compound	space group	system	method	result
C3N6Sc2	R-3c, no. 167	at 600 K	r2SCAN	lattice thermal conductivity (c) 5.2 W/(m K)
MgMnP2O7	C2	at 300 K	r2SCAN+U	lattice thermal conductivity (a) 1.7 W/(m K); lattice thermal conductivity (b) 1.5 W/(m K); lattice thermal conductivity (c) 2.0 W/(m K)